Simulation summary

r²SCAN run on LiAl2PN4 in I-42m finished: stiffness matrix element C11 = 307 GPa, stiffness matrix element C12 = 94.6 GPa, stiffness matrix element C13 = 161 GPa, stiffness matrix element C33 = 249 GPa, stiffness matrix element C44 = 186 GPa, stiffness matrix element C66 = 138 GPa
r²SCAN run on Ge4 La2 Mn1 Pt3 in P-4m2 finished: stiffness matrix element C11 = 190 GPa, stiffness matrix element C12 = 70.6 GPa, stiffness matrix element C13 = 101 GPa, stiffness matrix element C33 = 170 GPa, stiffness matrix element C44 = 53.5 GPa, stiffness matrix element C66 = 34.7 GPa
r2SCAN+U run on B1 Co1 H2 Na1 O9 P2 in P21/c finished: stiffness matrix element C44 = 31.4 GPa, stiffness matrix element C55 = 46.0 GPa, stiffness matrix element C66 = 25.7 GPa, stiffness matrix element C15 = -2.7 GPa, stiffness matrix element C25 = -6.7 GPa, stiffness matrix element C35 = 0.6 GPa
r²SCAN run on Co1 Ge1 La2 N1 in P21/m finished: stiffness matrix element C11 = 117 GPa, stiffness matrix element C12 = 55.8 GPa, stiffness matrix element C13 = 49.7 GPa, stiffness matrix element C22 = 134 GPa, stiffness matrix element C23 = 60.8 GPa, stiffness matrix element C33 = 134 GPa
r²SCAN run on Sr2ZnSi in P21/m finished: stiffness matrix element C11 = 55.8 GPa, stiffness matrix element C12 = 22.6 GPa, stiffness matrix element C13 = 16.5 GPa, stiffness matrix element C22 = 79.4 GPa, stiffness matrix element C23 = 25.7 GPa, stiffness matrix element C33 = 58.3 GPa
r2SCAN+rVV10 run on C12H12BBrCdN8 in P4/n finished: stiffness matrix element C16 = 0.6 GPa
r²SCAN run on Ba1 P2 Pt3 in C2/m finished: stiffness matrix element C11 = 141 GPa, stiffness matrix element C12 = 57.6 GPa, stiffness matrix element C13 = 99.8 GPa, stiffness matrix element C22 = 212 GPa, stiffness matrix element C23 = 110 GPa, stiffness matrix element C33 = 219 GPa
r2SCAN+rVV10 run on C36H30N4 in P-1 finished: stiffness matrix element C11 = 16.3 GPa, stiffness matrix element C12 = 5.0 GPa, stiffness matrix element C13 = 3.8 GPa, stiffness matrix element C22 = 25.6 GPa, stiffness matrix element C23 = 7.0 GPa, stiffness matrix element C33 = 26.2 GPa
r²SCAN run on Rb2(H3PO4)(SeO4) in Pc finished: stiffness matrix element C44 = 5.6 GPa, stiffness matrix element C55 = 6.6 GPa, stiffness matrix element C66 = 10.3 GPa, stiffness matrix element C15 = 0.9 GPa, stiffness matrix element C25 = -3.1 GPa, stiffness matrix element C35 = 4.0 GPa
r²SCAN run on Ca2 Cu3 in Immm finished: stiffness matrix element C44 = 18.0 GPa, stiffness matrix element C55 = 13.5 GPa, stiffness matrix element C66 = 41.9 GPa
r²SCAN run on Ir2 Pt1 Ti3 in Cmmm finished: stiffness matrix element C44 = 92.7 GPa, stiffness matrix element C55 = 95.8 GPa, stiffness matrix element C66 = 119 GPa
r²SCAN run on Ga4SnS7 in Pc finished: stiffness matrix element C46 = 0.2 GPa
r²SCAN run on Al1 Ni1 Ta2 in P4mm finished: stiffness matrix element C11 = 295 GPa, stiffness matrix element C12 = 133 GPa, stiffness matrix element C13 = 150 GPa, stiffness matrix element C33 = 282 GPa, stiffness matrix element C44 = 90.8 GPa, stiffness matrix element C66 = 26.7 GPa
r2SCAN+rVV10 run on Nb1 S6 Ta2 in C2/m finished: stiffness matrix element C46 = 28.9 GPa
r²SCAN run on La4 Zn1 in I4/mmm finished: stiffness matrix element C11 = 61.2 GPa, stiffness matrix element C12 = 12.1 GPa, stiffness matrix element C13 = 22.4 GPa, stiffness matrix element C33 = 48.7 GPa, stiffness matrix element C44 = 30.2 GPa, stiffness matrix element C66 = 15.9 GPa
r²SCAN run on Ga1 Ge2 Sc2 in Immm finished: stiffness matrix element C44 = 25.5 GPa, stiffness matrix element C55 = 75.6 GPa, stiffness matrix element C66 = 43.7 GPa